First-principles data

Crystal, Space group, Method, Average volume per atom [Å^3/atom]
Ge3 La4 S2 Sn1 Y4, No. 38, MACE-MPA-0 (machine-learned potential), 29.5